Calculated properties

## monoclinic Pd4Ge3Si (space group Pm)
DFT (r2SCAN) results
Drude plasma frequency: 5.07 eV
rms electron group velocity at E_F: 7.91 ×10⁵ m/s
product of resistivity and mean free path: 15.7 ×10⁻¹⁶ Ω m²
minimum unscreened plasma frequency: 4.62 eV
ω_p,max: 5.48 eV
ρλ product along the best axis: 13.1 ×10⁻¹⁶ Ω m²

## monoclinic Sc4Zr2Ga3N3 (space group C2/c)
DFT (r2SCAN) results
Drude plasma frequency: 3.35 eV
rms electron group velocity at E_F: 4.21 ×10⁵ m/s
product of resistivity and mean free path: 19.7 ×10⁻¹⁶ Ω m²
minimum unscreened plasma frequency: 1.84 eV
ω_p,max: 3.91 eV
ρλ product along the best axis: 14.9 ×10⁻¹⁶ Ω m²

## Ti12SnBi3 (space group Pmmm)
DFT (r2SCAN) results
Drude plasma frequency: 2.50 eV
rms electron group velocity at E_F: 2.41 ×10⁵ m/s
product of resistivity and mean free path: 22.0 ×10⁻¹⁶ Ω m²
minimum unscreened plasma frequency: 2.48 eV
ω_p,max: 2.50 eV
ρλ product along the best axis: 21.6 ×10⁻¹⁶ Ω m²

## tetragonal RhGa5 (space group I4/mcm)
DFT (r2SCAN) results
Drude plasma frequency: 3.97 eV
rms electron group velocity at E_F: 5.16 ×10⁵ m/s
product of resistivity and mean free path: 17.5 ×10⁻¹⁶ Ω m²
minimum unscreened plasma frequency: 3.72 eV
ω_p,max: 4.42 eV
ρλ product along the best axis: 13.9 ×10⁻¹⁶ Ω m²

## orthorhombic Ca2Ag5Al4 (space group Fmmm)
DFT (r2SCAN) results
Drude plasma frequency: 4.15 eV
rms electron group velocity at E_F: 5.91 ×10⁵ m/s
product of resistivity and mean free path: 18.8 ×10⁻¹⁶ Ω m²
minimum unscreened plasma frequency: 3.94 eV
ω_p,max: 4.52 eV
ρλ product along the best axis: 15.1 ×10⁻¹⁶ Ω m²

## Ti2SbTe2 (space group R-3m)
r2SCAN+rVV10 results
Drude plasma frequency: 2.37 eV
rms electron group velocity at E_F: 2.96 ×10⁵ m/s
product of resistivity and mean free path: 27.8 ×10⁻¹⁶ Ω m²
minimum unscreened plasma frequency: 1.06 eV
ω_p,max: 2.81 eV
ρλ product along the best axis: 19.8 ×10⁻¹⁶ Ω m²

## tetragonal Mg2ZnAl9 (space group P4/mmm)
DFT (r2SCAN) results
Drude plasma frequency: 9.39 eV
rms electron group velocity at E_F: 12.6 ×10⁵ m/s
product of resistivity and mean free path: 7.31 ×10⁻¹⁶ Ω m²
minimum unscreened plasma frequency: 8.91 eV
ω_p,max: 9.63 eV
ρλ product along the best axis: 6.98 ×10⁻¹⁶ Ω m²

## monoclinic K3LaTh2Te6 (space group C2/m)
r2SCAN+rVV10 results
Drude plasma frequency: 2.15 eV
rms electron group velocity at E_F: 3.34 ×10⁵ m/s
product of resistivity and mean free path: 36.5 ×10⁻¹⁶ Ω m²
minimum unscreened plasma frequency: 1.21 eV
ω_p,max: 2.51 eV
ρλ product along the best axis: 26.9 ×10⁻¹⁶ Ω m²

## tetragonal TaNb14Sb (space group P4/mmm)
DFT (r2SCAN) results
Drude plasma frequency: 5.17 eV
rms electron group velocity at E_F: 4.12 ×10⁵ m/s
product of resistivity and mean free path: 7.98 ×10⁻¹⁶ Ω m²
minimum unscreened plasma frequency: 5.15 eV
ω_p,max: 5.23 eV
ρλ product along the best axis: 7.75 ×10⁻¹⁶ Ω m²

## hexagonal PdPtAl (space group P63/mmc)
DFT (r2SCAN) results
Drude plasma frequency: 5.52 eV
rms electron group velocity at E_F: 8.85 ×10⁵ m/s
product of resistivity and mean free path: 14.4 ×10⁻¹⁶ Ω m²
minimum unscreened plasma frequency: 3.90 eV
ω_p,max: 6.17 eV
ρλ product along the best axis: 11.6 ×10⁻¹⁶ Ω m²

## tetragonal Ce2SnH2 (space group I4/mmm)
DFT (r2SCAN) results
Drude plasma frequency: 1.35 eV
rms electron group velocity at E_F: 2.47 ×10⁵ m/s
product of resistivity and mean free path: 74.4 ×10⁻¹⁶ Ω m²
minimum unscreened plasma frequency: 1.26 eV
ω_p,max: 1.50 eV
ρλ product along the best axis: 69.8 ×10⁻¹⁶ Ω m²

## K3SrCe2S6 (space group C2/m)
r2SCAN+rVV10 results
Drude plasma frequency: 0.12 eV
rms electron group velocity at E_F: 0.11 ×10⁵ m/s
product of resistivity and mean free path: 376 ×10⁻¹⁶ Ω m²
minimum unscreened plasma frequency: 0.01 eV
ω_p,max: 0.19 eV
ρλ product along the best axis: 168 ×10⁻¹⁶ Ω m²

## cubic SrCaPd2 (space group Fm-3m)
DFT (r2SCAN) results
Drude plasma frequency: 3.92 eV
rms electron group velocity at E_F: 6.36 ×10⁵ m/s
product of resistivity and mean free path: 23.1 ×10⁻¹⁶ Ω m²

## tetragonal MgIn3 (space group P4/mmm)
DFT (r2SCAN) results
Drude plasma frequency: 8.34 eV
rms electron group velocity at E_F: 12.6 ×10⁵ m/s
product of resistivity and mean free path: 9.42 ×10⁻¹⁶ Ω m²
minimum unscreened plasma frequency: 7.48 eV
ω_p,max: 8.73 eV
ρλ product along the best axis: 8.84 ×10⁻¹⁶ Ω m²

## tetragonal Zr2CrPd (space group P4/mmm)
DFT (r2SCAN) results
Drude plasma frequency: 4.67 eV
rms electron group velocity at E_F: 4.67 ×10⁵ m/s
product of resistivity and mean free path: 11.1 ×10⁻¹⁶ Ω m²
minimum unscreened plasma frequency: 4.61 eV
ω_p,max: 4.78 eV
ρλ product along the best axis: 11.0 ×10⁻¹⁶ Ω m²

## tetragonal Ba2ScPd4Sn3 (space group P-4m2)
DFT (r2SCAN) results
Drude plasma frequency: 3.17 eV
rms electron group velocity at E_F: 4.32 ×10⁵ m/s
product of resistivity and mean free path: 22.3 ×10⁻¹⁶ Ω m²
minimum unscreened plasma frequency: 1.70 eV
ω_p,max: 3.69 eV
ρλ product along the best axis: 16.6 ×10⁻¹⁶ Ω m²

## tetragonal Y2CoAu (space group P4/mmm)
DFT (r2SCAN) results
Drude plasma frequency: 4.00 eV
rms electron group velocity at E_F: 5.17 ×10⁵ m/s
product of resistivity and mean free path: 17.3 ×10⁻¹⁶ Ω m²
minimum unscreened plasma frequency: 2.29 eV
ω_p,max: 4.62 eV
ρλ product along the best axis: 13.6 ×10⁻¹⁶ Ω m²

## orthorhombic FeNi2B (space group Pnma)
DFT (r2SCAN) results
Drude plasma frequency: 2.98 eV
rms electron group velocity at E_F: 2.39 ×10⁵ m/s
product of resistivity and mean free path: 16.6 ×10⁻¹⁶ Ω m²
minimum unscreened plasma frequency: 2.50 eV
ω_p,max: 3.29 eV
ρλ product along the best axis: 14.9 ×10⁻¹⁶ Ω m²

## monoclinic La7Pt4Au (space group Cm)
DFT (r2SCAN) results
Drude plasma frequency: 2.23 eV
rms electron group velocity at E_F: 2.76 ×10⁵ m/s
product of resistivity and mean free path: 29.3 ×10⁻¹⁶ Ω m²
minimum unscreened plasma frequency: 2.03 eV
ω_p,max: 2.43 eV
ρλ product along the best axis: 25.5 ×10⁻¹⁶ Ω m²

## monoclinic Tl2F5 (space group C2/c)
DFT (r2SCAN) results
Drude plasma frequency: 2.99 eV
rms electron group velocity at E_F: 5.36 ×10⁵ m/s
product of resistivity and mean free path: 30.6 ×10⁻¹⁶ Ω m²
minimum unscreened plasma frequency: 2.82 eV
ω_p,max: 3.26 eV
ρλ product along the best axis: 27.6 ×10⁻¹⁶ Ω m²

## Y2Ir7 (space group R-3m)
DFT (r2SCAN) results
Drude plasma frequency: 3.02 eV
rms electron group velocity at E_F: 2.74 ×10⁵ m/s
product of resistivity and mean free path: 16.5 ×10⁻¹⁶ Ω m²
minimum unscreened plasma frequency: 2.45 eV
ω_p,max: 3.26 eV
ρλ product along the best axis: 14.9 ×10⁻¹⁶ Ω m²

## trigonal YMgCu2Si2 (space group P-3m1)
DFT (r2SCAN) results
Drude plasma frequency: 5.01 eV
rms electron group velocity at E_F: 6.75 ×10⁵ m/s
product of resistivity and mean free path: 14.2 ×10⁻¹⁶ Ω m²
minimum unscreened plasma frequency: 4.79 eV
ω_p,max: 5.41 eV
ρλ product along the best axis: 12.3 ×10⁻¹⁶ Ω m²

## cubic TaNiRuZn (space group F-43m)
DFT (r2SCAN) results
Drude plasma frequency: 4.30 eV
rms electron group velocity at E_F: 3.83 ×10⁵ m/s
product of resistivity and mean free path: 10.8 ×10⁻¹⁶ Ω m²
spin polarization of the current: 19 %

## cubic Mg3Ru2 (space group P4132)
DFT (r2SCAN) results
Drude plasma frequency: 2.13 eV
rms electron group velocity at E_F: 2.74 ×10⁵ m/s
product of resistivity and mean free path: 32.1 ×10⁻¹⁶ Ω m²

## hexagonal Sc3Al (space group P63/mmc)
DFT (r2SCAN) results
Drude plasma frequency: 2.51 eV
rms electron group velocity at E_F: 2.44 ×10⁵ m/s
product of resistivity and mean free path: 20.2 ×10⁻¹⁶ Ω m²
minimum unscreened plasma frequency: 2.28 eV
ω_p,max: 2.62 eV
ρλ product along the best axis: 18.5 ×10⁻¹⁶ Ω m²

## KIrCl6 (space group F-43m)
r2SCAN+rVV10 results
Drude plasma frequency: 1.41 eV
rms electron group velocity at E_F: 1.76 ×10⁵ m/s
product of resistivity and mean free path: 46.9 ×10⁻¹⁶ Ω m²
spin polarization of the current: -100 %

## monoclinic TaNb3In (space group C2/m)
DFT (r2SCAN) results
Drude plasma frequency: 3.26 eV
rms electron group velocity at E_F: 2.75 ×10⁵ m/s
product of resistivity and mean free path: 13.9 ×10⁻¹⁶ Ω m²
minimum unscreened plasma frequency: 3.07 eV
ω_p,max: 3.51 eV
ρλ product along the best axis: 11.8 ×10⁻¹⁶ Ω m²

## orthorhombic Ag5Au2Ge (space group Pbam)
DFT (r2SCAN) results
Drude plasma frequency: 5.83 eV
rms electron group velocity at E_F: 8.88 ×10⁵ m/s
product of resistivity and mean free path: 13.6 ×10⁻¹⁶ Ω m²
minimum unscreened plasma frequency: 5.53 eV
ω_p,max: 6.21 eV
ρλ product along the best axis: 12.6 ×10⁻¹⁶ Ω m²

## Sr5Pd3 (space group I4/mcm)
DFT (r2SCAN) results
Drude plasma frequency: 2.09 eV
rms electron group velocity at E_F: 3.47 ×10⁵ m/s
product of resistivity and mean free path: 41.9 ×10⁻¹⁶ Ω m²
minimum unscreened plasma frequency: 1.83 eV
ω_p,max: 2.53 eV
ρλ product along the best axis: 27.8 ×10⁻¹⁶ Ω m²

## monoclinic ScAu8Al2 (space group C2/m)
DFT (r2SCAN) results
Drude plasma frequency: 4.39 eV
rms electron group velocity at E_F: 7.07 ×10⁵ m/s
product of resistivity and mean free path: 19.7 ×10⁻¹⁶ Ω m²
minimum unscreened plasma frequency: 3.76 eV
ω_p,max: 4.90 eV
ρλ product along the best axis: 16.4 ×10⁻¹⁶ Ω m²

## orthorhombic Ca2Cu2As3 (space group Cmcm)
DFT (r2SCAN) results
Drude plasma frequency: 2.67 eV
rms electron group velocity at E_F: 4.08 ×10⁵ m/s
product of resistivity and mean free path: 30.0 ×10⁻¹⁶ Ω m²
minimum unscreened plasma frequency: 1.57 eV
ω_p,max: 3.83 eV
ρλ product along the best axis: 15.7 ×10⁻¹⁶ Ω m²

## Sr2RhZn3Sn4 (space group P-4m2)
DFT (r2SCAN) results
Drude plasma frequency: 4.91 eV
rms electron group velocity at E_F: 7.29 ×10⁵ m/s
product of resistivity and mean free path: 16.1 ×10⁻¹⁶ Ω m²
minimum unscreened plasma frequency: 3.04 eV
ω_p,max: 5.62 eV
ρλ product along the best axis: 12.8 ×10⁻¹⁶ Ω m²